Simulation summary

C_O with an additional H near the a-SiO2/a-InGaZnO4 interface, model 2 (distance from interface 1 into the amorphous InGaZnO4: 6.6 Å) was studied in HISS (remark: one site in one model; a metastable level in HSE06; the passivant doesn't stay bonded at the defect; the defect moves or rebonds away from this site; a nearby site is lower; a lower state of another sort isn't counted; includes a wider rearrangement of the stack; an unsure charge correction; its depth differs with its charge; the same calculation in HSE06 missed its lab check), where its (+5/+4) charge transition level above the VBM of amorphous InGaZnO4 equals 2.01 eV.

Sc on Hf's site next to interstitial H in HfZrO4 [Pc] (polar orthorhombic phase, Hf and Zr in alternate (001) planes, charge 0) was studied in r²SCAN (remark: such values missed their lab check), where its initial-state O 1s core-level shift ΔEB with respect to the perfect crystal for the atom at 3.1 Å from the defect centre equals -0.06 eV, its initial-state O 1s core-level shift ΔEB with respect to the perfect crystal for the atom at 3.2 Å from the defect centre equals 0.00 eV, its initial-state chemical shift of the O 1s binding energy with respect to the defect-free host, averaged over 2 atoms located 3.6 Å from the center of the defect equals 0.03 eV, its initial-state O 1s core-level shift ΔEB with respect to the perfect crystal for the atom at 4.7 Å from the defect centre equals 0.14 eV and its initial-state O 1s core-level shift ΔEB with respect to the perfect crystal for the atom at 5.0 Å from the defect centre equals 0.11 eV.

monoclinic (P21/c) HfO2 with Sc on 12.5% of the cation sites and W on 6.25% of the cation sites (stress-free, one quasi-random Hf26Sc4W2O64 cell) was studied in r2SCAN+rVV10, where its mean static dielectric constant at fixed strain equals 18.5, its lowest principal static κ at fixed strain equals 14.9, its middle eigenvalue of the static dielectric tensor at fixed strain equals 19.2 and its ε_max^S (static, largest principal value) equals 21.2.

gaseous Ta((CH3)3CNH)(N(CH3)2)3Cl was studied in ωB97X-D3(BJ), where its molecular dipole moment equals 4.12 D.

The band of the bend of OH bonded to two Ir (mixed with the skeletal bend at CH bonded to two C and Ru; the lower in wavenumber of 2 such; one mode per cell) at the reacting site after the step Ru(EtCp)2 → C14H17Ru* + H* (Ru(EtCp)2 dissociates at a C-H bond of an ethyl's CH3) on Ir(111) with a (2×2) O adlayer at quarter-monolayer coverage in fcc hollows (cell area 1.0 nm²) was studied in r2SCAN+rVV10 (remark: the product may have lower forms), where its contribution of the assigned motion to the band equals 66 %.

Within rev-vdW-DF2 + harmonic transition-state theory, inward migration of silicon at the aluminum-terminated θ-CuAl2(001) surface (Si at 1.4 atoms/nm², initial state the most stable surface site, final state the most stable site 2.15–5 Å beneath the surface) (remark: not checked against measurements; rough, as the saddle is mainly a motion of other atoms; the saddle leads to a state with a displaced host atom) is found to have a decadic logarithm of the 200 °C rate coefficient in s⁻¹ of -8.1, a decadic logarithm of the 300 °C rate coefficient in s⁻¹ of -4.5 and a decadic logarithm of the 400 °C rate coefficient in s⁻¹ of -1.9.

the gas-phase proton-transfer reaction Nb(CH3)3Cl2 + CH3OH → Nb(CH3O)(CH3)2Cl2 + CH4 was studied in CCSD(T)//ωB97X-D3(BJ) (remark: the same calculation in ωB97M-V missed its lab check on transition metals' reaction enthalpies), where its molar reaction enthalpy ΔrH at T = 298 K equals -175.6 kJ mol⁻¹.

Within PBEsol, the band of the antisymmetric C-H stretch of CH3 bonded to Si (6 modes per cell) at the reacting site after the step O-H* + SiMe3(NMe2) → O-SiMe3* + HNMe2 on hydroxyl-bearing (111) face of Y2O3 (bixbyite structure) with 3.1 OH per nm² in bridging sites (cell area 1.9 nm²) (remark: such values missed their lab check in r2SCAN+rVV10; the product may have lower forms) is found to have an intensity-weighted harmonic frequency ΣI_iω_i/ΣI_i of 3008 cm-1.

interstitial O in amorphous In-Zn-O with an In/Zn atomic ratio of 1/2 was studied in HSE06 (remark: a learned potential made the glass; not checked against measurements, and a related check on crystals missed), where its standard deviation across defect sites of the 0/-2 thermodynamic transition level measured from the valence band edge equals 0.19 eV.

Within BEEF-vdW on rev-vdW-DF2 geometries, an ordered monolayer of the amine C6H7N (R-NH2 → RNH2*, R = phenyl) on clean (110) facet of RuAl (remark: not checked against measurements; r2SCAN+rVV10's magnetism here may be an artefact; a small difference, which magnifies errors; at one density or more, a ring has leant over, and binds through its carbons) is found to have a ΔE per added molecule (3.19 → 3.99 molecules/nm², ΔE < 0 favorable) of 1.1 eV.

Within r2SCAN ΔSCF, a Zn atom (with a share of the trapped electrons; neighbours O at 1.93, 1.98 and 2.05 Å; nearest metal In at 2.56 Å; 2.19 Å from the defect) at an O vacancy holding one H (charge -1; as H on metal; the missing O was bonded to 2 In, 1 Ga and 1 Zn; nearest metals Ga at 2.1 Å, In at 2.2 Å, Zn at 2.2 Å, In at 2.4 Å and Zn at 3.2 Å) in a-InGaZnO (In:Ga:Zn = 1:3:2) (remark: not checked against measurements; a learned potential made the glass; it may ionize in a larger cell; metals trap two of the electrons, and in HSE06 such forms are almost never as stable as charge +1; without the cell's charged background, about 0.2 eV higher per unit of positive charge) is found to have a zinc 2p core-level binding energy minus its mean value in the film without defects of -0.61 eV.

Within PBE0-D3(BJ)//ωB97X-D3(BJ), the gas-phase reaction Hf(CH3O)(MeCp)2(CH3) + HOSiH2OSiH2OH → Hf(OSiH2OSiH2OH)(CH3O)(MeCp)(CH3) + MeCpH (path: direct proton transfer from the second OH; second reactant: a molecular model of a pair of neighbouring silanols; surface modeled: silica; MeCpH: 1-methylcyclopentadiene) (remark: not checked against measurements; part of the path wasn't followed, so the barrier may be higher) is found to have a H(TS) − ΣH(isolated starting reactants) at 298 K for step 2 of 2 on the singlet path of 11.5 kJ mol⁻¹.

the reaction Al(dmap)(CH3)2* → Al(CH3)2* + dmap* on Ni(111) (dmap: 1-dimethylamino-2-propoxide) was studied in RPBE//rev-vdW-DF2 (remark: this method puts whole depositions too far uphill; a pose with a barely broken bond is lower), where its ΔE of reaction with adsorbates at infinite separation equals 0.44 eV.

Within LC-ωPBE-D3(BJ)/SMD//B3LYP-D4, the cleavage of the Ga-O bond in Ga(OH)2(H2O)-OSi(OH)3 (a model cluster for Ga silicate) by aqueous HF (microsolvated by 3 extra waters, 1 mol/L etchant, metal binds the entering ligand first) (remark: this method missed its lab check; the change with temperature is unreliable; the metal has fewer neighbors than in many solids, so may react far more easily than its film; the metal may hold too few waters; ωB97M-V's barriers on metals are below measured ones; forms with a further bridge, which can be much lower, were left out) is found to have a log10 of the Eyring rate constant per bond (s⁻¹) at 80 °C and 1 M etchant of 7.8.

An ordered monolayer of the phosphonic acid C4H11O3P (R-PO(OH)2 → RPO3H* + H*, R = butyl, H* on a surface anion) on clean (10-10) facet of GaN (3.04 molecules/nm², 1 per cell) was studied in rev-vdW-DF2 (remark: protons moved, so the layer isn't quite the equation's product), where its tail gauche bond count equals 0 per cell, its mean molecule–substrate bond count equals 2 per molecule and its mean molecule–substrate oxygen–gallium bond distance equals 1.85 angstrom.

Within HSE06, Ca on Ga's site next to Hf on Ga's site in beta-Ga2O3 [C2/m] (in its lowest form at each charge) (remark: the supercell may bias an open shell's anisotropy; not checked against measurements) is found to have a Fermi level above EV at which the stable charge state changes between +1 and 0, for a hydrostatic volume change of -1.5% of 0.502 eV, a Fermi level above EV at which the stable charge state changes between +1 and 0, for a hydrostatic volume change of +1.5% of 0.514 eV, a thermodynamic transition level ε(+1/0) relative to the valence band maximum under +2% biaxial strain in the (001) plane of 0.409 eV, a (+1/0) charge transition level above the VBM at -1% strain under uniaxial stress along [100] of 0.499 eV and a (+1/0) charge transition level above the VBM at +1% strain under uniaxial stress along [100] of 0.496 eV.